DFT (r2SCAN) predicts that an O atom (bonded to 2 In, 1 Ga and 1 Zn at 1.89 to 2.40 Å) in low-density amorphous structure of InGaZnO4 at 4.75 grams per cubic centimetre (defect-free, quenched sample 1) (remark: such values missed their lab check; a learned potential made the glass) has a nuclear quadrupole coupling constant C_Q of ¹⁷O of -2.93 MHz and an asymmetry parameter η of the electric field gradient tensor of 0.81.